DFT results

Compound & System & Theory & Remark & Result \\
\hline
(0001)-oriented α-Al$_2$O$_3$ with 5.1 HCl/nm² adsorbed on a previously adsorbate-free surface & removal of one surface atom as H2O(g), cell area 1.37 nm² & HSE06//r2SCAN+rVV10 & not checked against measurements; an upper bound & removal energy (at the easiest site found, with any ligands taken from the surface) 2.21 eV \\
F_O in amorphous In-Ga-Zn-O (In:Ga:Zn = 1:3:2) & O site, original bond lengths 1.82 Å (Ga) and 1.99, 2.00, 2.02 Å (Zn), Fermi energy at the CBM, relative to ½F$_2$ and ½O$_2$ & DFT (r2SCAN) & a learned potential made the glass; not checked against measurements; one site in one model & formation energy (charge +1) -0.88 eV; formation energy (charge -1) 0.27 eV \\
gaseous RhH2(C2H4)Cp & - & ωB97X-D3(BJ) & - & dipole moment 1.39 D \\
Si DB (SiO2≡Si•) near the SiO$_2$/strained Si$_{0.75}$Ge$_{0.25}$(110) interface (Si$_{0.75}$Ge$_{0.25}$ lattice-matched to Si) & 1.4 Å into the amorphous SiO2 from interface 1, total charge 0, reaction: Si-H + H′2 → Si-H′ + HH′ & DFT (r2SCAN) & one path at one site in one model; the same calculation in HSE06 missed its lab check & forward barrier 1.93 eV; reverse barrier 2.37 eV; reaction energy (final less initial state) -0.44 eV \\